Simulation summary

r2SCAN predicts that monoclinic Sr₃Cu₃(PO₄)₄ (P2₁/c) has an elastic stiffness C46 of -0.4 GPa.
r2SCAN+rVV10 gives monoclinic Ca₆Te₅ (C2/m) an elastic stiffness C11 of 66.3 GPa, an elastic stiffness C12 of 18.3 GPa, an elastic stiffness C13 of 23.4 GPa, an elastic stiffness C22 of 65.4 GPa, an elastic stiffness C23 of 22.9 GPa and an elastic stiffness C33 of 60.7 GPa.